{"compound": "formation of CH2CNC* and CN* from CNC(CH2)NC* on the (0001) facet of Ru already carrying 3.9 CN* per nm²", "system": "1.02 nm² of surface per periodic cell", "method": "optB88-vdW//rev-vdW-DF2", "remark": "not checked against measurements; the layer rearranges into a higher form than its reference, and a lower one may exist", "reaction energy E_rxn, non-interacting separate adsorbates [eV]": 0.59}
{"compound": "Si(001)-(2×1) with H on the surrounding sites and one P atom in the nearest non-bonded equivalent top-layer site", "system": "reaction Cl* + H* → HCl(g) (recombinative desorption) at the two atoms of one dimer (Si-Cl and Si-H), P with no H attached, in-plane cell area 2.36 nm2", "method": "HSE06-D3(BJ)//r2SCAN+rVV10", "remark": "not checked against measurements; a bare dimer is flat rather than buckled in some state", "ΔE to the non-interacting products (reaction energy) [eV]": 2.99, "energy change of reaction up to the adsorbed products [eV]": 2.82, "desorption energy of the gaseous product [eV]": 0.17}
{"compound": "amorphous Si3N4 with 4.3 NH2 and 4.3 NH per nm²", "system": "reaction Mo(CO)6 → MoC6O6(NH2)* (in which the surface's Si-N bond parts, with what it took from the surface in brackets) at a full inhibitor layer of acetylacetone (enol) (bound by Hacac + NH2* → C5H7O2* + NH3; 3.4 per nm²), less one molecule per cell,, 1.16 nm² cell", "method": "rev-vdW-DF2//r2SCAN+rVV10", "remark": "not checked against measurements; its edge-sharing tetrahedra may be unusually reactive; one patch of a glass that a learned potential made; the slab has a lower form", "energy change of reaction from isolated reactants to adsorbed products [eV]": 0.34}
{"compound": "amorphous SiO2 with 4.1 OH per nm²", "system": "reaction [C2H2N3]* + Mo(CO)6 → [C2H2N3]Mo(CO)5* + CO at a full inhibitor layer of 1,2,4-triazole (bound by triazole + OH* → C2H2N3* + H2O; 3.4 per nm²), less one molecule per cell,, 1.45 nm² cell", "method": "optB88-vdW//r2SCAN+rVV10", "remark": "not checked against measurements; one patch of a glass that a learned potential made; the slab has a lower form", "energy change of reaction from isolated reactants to adsorbed products [eV]": -0.28, "reaction energy from the separated reactants to the separated products [eV]": 0.13}
{"compound": "CHC* → C2* + H* on Al/Sc-terminated Al3Sc(111)", "method": "r2SCAN+rVV10//rev-vdW-DF2", "remark": "not checked against measurements; the surface itself rearranges", "reaction energy E_rxn, non-interacting separate adsorbates [eV]": -0.19}
{"compound": "dissociation of adsorbed SiF(CH3)2 into adsorbed Si(CH3)2 and F on Mo(110)", "method": "r2SCAN+rVV10//rev-vdW-DF2", "remark": "not checked against measurements", "reaction energy E_rxn, non-interacting separate adsorbates [eV]": 0.03}
{"compound": "Si(100)-(2×1) with 0.5 ML OH and 0.5 ML H, one of each per dimer, every OH on the same side of the dimer row", "system": "reaction O-H* + O-Hf(NEtMe)3* → (O)2Hf(NEtMe)2* + HNEtMe (later ligand exchange; following O-H* + Hf(NEtMe)4 → O-Hf(NEtMe)3* + HNEtMe; the grafted Hf is bonded to one O of the surface), cell cross-section 1.18 nm² parallel to the surface", "method": "RPBE//r2SCAN+rVV10", "remark": "not checked against measurements; may be largely strain", "ΔE to the non-interacting products (reaction energy) [eV]": -0.86, "energy change of reaction up to the adsorbed products [eV]": -0.73, "desorption energy of the gaseous product [eV]": -0.14}
{"compound": "reaction MeCpH* → (MeCp)* + H* on Si-terminated PtSi(011) (axes b < a < c)", "system": "MeCpH: 1-methylcyclopentadiene", "method": "optB88-vdW//rev-vdW-DF2", "remark": "not checked against measurements", "reaction energy E_rxn, non-interacting separate adsorbates [eV]": 0.22}
{"compound": "H loss from adsorbed Mo(NH2)Cl to give Mo(NH)Cl* and H* on β-Mo2N(001) with Mo/N termination", "method": "optB88-vdW//rev-vdW-DF2", "remark": "this method puts whole depositions too far uphill; the program warned about an electronic state", "reaction energy E_rxn, non-interacting separate adsorbates [eV]": -0.01}
{"compound": "dissociation of adsorbed CH3O into adsorbed HCHO and H on W(110)", "method": "RPBE//rev-vdW-DF2", "remark": "not checked against measurements", "reaction energy E_rxn, non-interacting separate adsorbates [eV]": -0.30}
{"compound": "Si44N62H26 supercell representing amorphous SiN:H with 20 at% H", "system": "reaction Si-N + HF → Si-F + H-N of one molecule with one Si-N bond, at one 1.79 Å bond picked for a low transition state, with the attacked Si bonded to 1 H and 3 N, and the leaving N to 1 H and 2 Si at angles of 109° and 136° to the bond", "method": "PBE0-D3(BJ) on r2SCAN+rVV10 geometries", "remark": "the same calculation in r2SCAN+rVV10 missed its lab check on reaction energies; the glass is a bond-switching model; the molecule falls apart with no barrier", "ΔE_rxn (vs. free molecule + empty glass, negative = favourable) [eV]": -1.76}
{"compound": "Al2O3 (amorphous)", "system": "reaction Al-O + NH3 → Al-NH2 + H-O of one molecule with one Al-O bond, 3-bond average, typical sites", "method": "r2SCAN on r2SCAN+rVV10 geometries", "remark": "the same calculation in r2SCAN+rVV10 missed its lab check on reaction energies; a learned potential made the glass; the search is unsure in glasses with a metal; at some sites the attacked bond doesn't fully break", "ΔE_rxn (vs. free molecule + empty glass, negative = favourable) [eV]": 2.29}
{"compound": "bare TiN(100) surface", "system": "reaction [C6H6N]* + Ru(tmm)(CO)3 → [C6H6N]Ru(tmm)(CO)2* + CO (Ru(tmm)(CO)3 = tricarbonyl(trimethylenemethane)ruthenium) at a full inhibitor layer of aniline (bound by aniline → C6H6N* + ½ H2; 4.5 per nm²), less one molecule per cell,, cell footprint 1.78 nm²", "method": "optB88-vdW//r2SCAN+rVV10", "remark": "not checked against measurements", "energy change of reaction from isolated reactants to adsorbed products [eV]": 0.73, "reaction energy from the separated reactants to the separated products [eV]": 0.87}
{"compound": "Cl abstraction from CuCl* by Al(N(CH3)2)3* to produce Cu* and Al(N(CH3)2)3Cl* on the Al-terminated θ-CuAl2(001) slab", "method": "r2SCAN+rVV10//rev-vdW-DF2", "remark": "this method puts whole depositions too far uphill; the surface itself rearranges", "reaction energy E_rxn, non-interacting separate adsorbates [eV]": -0.47}
{"compound": "ligand dissociation (Al(CH3CH(CH2)CH3)3Cl* → Al(CH3CH(CH2)CH3)2Cl* + CH3CH(CH2)CH3*) on the Al/Co termination of CoAl(110)", "method": "r2SCAN+rVV10//rev-vdW-DF2", "remark": "this method puts whole depositions too far uphill; the slab's lower magnetic state isn't used", "reaction energy E_rxn, non-interacting separate adsorbates [eV]": -1.22}
{"compound": "the reaction CCCC* → CCC* + C* on Rh(111)", "method": "rev-vdW-DF2", "remark": "not checked against measurements", "reaction energy E_rxn, non-interacting separate adsorbates [eV]": -0.33}